formula & space group & system & theory & theoretical band gap [eV] & experimental value \\
\hline
Ba4GaTaO8 & Cmmm & - & GGA-PBEsol & 3.35 & - \\
Sc2S2Se & Immm & +1.5% shear strain between [001] and [100] & HSE & 2.16 & - \\
MnFe$_{3}$Co$_{2}$Pd$_{4}$ & Pmm2, #25 & - & HSE & 0.00 & - \\
Mo4CrMn3 & P4/mmm & +3% biaxial strain in the (001) plane, other dimensions held & GGA-PBEsol & 0.00 & - \\
3R-YCuO$_{2}$ & - & - & HSE & 3.97 & YCuO2 (phase not stated): optical gap = 3.5 eV \\
TaIr$_{2}$ & Fd-3m, #227 & lattice parameters set to TaCo$_{2}$ values & HSE & 0.00 & - \\
niobium monoxide (NbO) & I-4m2, #119 & - & BEEF-vdW & 0.00 & NbO (NaCl type, Pm-3m): band gap = 0 eV (a metal, no gap) \\
MgHgGe$_{2}$P$_{4}$ & I-4, #82 & +2.4% [001] uniaxial strain & LAK & 1.77 & - \\